Formula	Symmetry	System	Method	Remark	Substitution energy [eV]
Ge$_2$As$_2$Te$_5$	P$\bar{3}$m1, no. 164	tungsten on the arsenic site, 1 in 8	rev-vdW-DF2	-	1.45
Ba$_2$WO$_5$	Pnma, no. 62	sulfur on the oxygen site (site 3 of 4), 1 in 20	HSE	doubtful: it includes the strain energy of another functional's geometry	3.05
MgHfPd$_2$	Fm$\bar{3}$m, no. 225	titanium on the hafnium site, 1 in 8	HSE	-	0.46
MgLa$_2$Cu$_4$Si$_3$	P$\bar{4}$m2, no. 115	mercury on the magnesium site, 1 in 4	PET-OMat-S (machine-learned potential)	-	0.40
211 MAX phase Ta$_2$AlC	-	copper on the aluminum site, 1 in 8	PET-OMat-S (machine-learned potential)	-	0.97
G-phase MnAl$_{12}$	-	zinc on the manganese site, 1 in 4	LDA	doubtful: it includes the strain energy of another functional's geometry	2.44
Ca$_2$CoC$_2$N$_2$	Ibam, no. 72	aluminum on the cobalt site, 1 in 4	HSE	-	1.67
SrSi2-type BaSi$_2$	-	yttrium on the barium site, 1 in 8	optB88-vdW	doubtful: it includes the strain energy of another functional's geometry	0.61
Sr$_2$PtZn$_7$	C222, no. 21	aluminum on the zinc site (site 4 of 5), 1 in 21	r²SCAN	doubtful	-0.02
NbSiSb	P4/nmm, no. 129	bismuth on the antimony site, 1 in 8	r2SCAN+rVV10	doubtful: it includes the strain energy of another functional's geometry	0.80
NbIrZn	P$\bar{6}$2m, no. 189	gallium on the zinc site, 1 in 9	GGA-PBEsol	-	-0.71
2H-SnS$_2$	-	tantalum on the tin site, 1 in 9	r2SCAN+rVV10	doubtful: it includes the strain energy of another functional's geometry	-1.17
K$_2$HF	P4/mmm, no. 123	barium on the potassium site (next to 4 F and 2 H), 1 in 16	mBEEF	doubtful: it includes the strain energy of another functional's geometry	1.15
La$_2$Rh$_3$AuSb$_4$	C222, no. 21	zirconium on the lanthanum site, 1 in 6	GGA-PBEsol	-	2.60
Cr	Pm-3n	Mg substituting for Cr (14-fold site), 1 in 32	GGA-PBEsol	-	2.47
K$_2$Cu$_2$GeS$_4$	P2/c, no. 13	silicon on the germanium site, 1 in 4	revTPSS	doubtful: it includes the strain energy of another functional's geometry	-0.99
CaMgSb	I4/mmm	Hf substituting for Ca, 1 in 18	HSE	doubtful	1.88
C11b MoGe$_2$	-	tungsten on the germanium site, 1 in 18	PET-OMat-S (machine-learned potential)	-	1.89
MgAl$_2$GeN$_4$	Pm, no. 6	sulfur on the nitrogen site (next to 1 Al, 1 Ge and 2 Mg), 1 in 16	HSE	-	2.76
GaAl2P2Sb	I-4m2	In substituting for Ga, 1 in 5	GGA-PBEsol	-	0.24
K$_2$NaInBr$_4$	P2/m, no. 10	lead on the indium site, 1 in 4	GGA-PBEsol	-	1.18
FrY2F7	Cmmm	S substituting for F (site 2 of 3), 1 in 21	r²SCAN	-	5.72
Mg2Ag2In	P4/mbm	Ga substituting for In, 1 in 6	GGA-PBEsol	-	0.27
CdZnTe2	C2	Al substituting for Cd (site 2 of 3), 1 in 9	r2SCAN+rVV10	doubtful	1.14
Hf$_3$Si$_2$	P4/mbm, no. 127	copper on the hafnium site (6-fold site), 1 in 18	LDA	doubtful: it includes the strain energy of another functional's geometry	3.01
CaRuFeP$_2$	I$\bar{4}$m2, no. 119	arsenic on the phosphorus site, 1 in 10	GGA-PBEsol	-	0.89
MgPt$_3$O$_6$	Cmmm, no. 65	beryllium on the magnesium site, 1 in 4	AM05	doubtful: it includes the strain energy of another functional's geometry	2.18
B-Ta$_2$O$_5$	-	selenium on the tantalum site, 1 in 12	rev-vdW-DF2	doubtful: it includes the strain energy of another functional's geometry	9.45
tetragonal zircon BiVO$_4$	I4$_1$/amd, no. 141	silver on the bismuth site, 1 in 8	WC	-	5.71
Ca$_3$V$_2$O$_8$	C2/m, no. 12	tungsten on the vanadium site, 1 in 8	r2SCAN+D3(BJ)-ATM	doubtful: it includes the strain energy of another functional's geometry	2.46
Y$_4$SbAsSe$_2$	P2/m, no. 10	germanium on the arsenic site, 1 in 4	r²SCAN	-	1.13
HfV$_2$B$_6$	P$\bar{3}$1m, no. 162	carbon on the boron site, 1 in 18	r²SCAN	-	1.94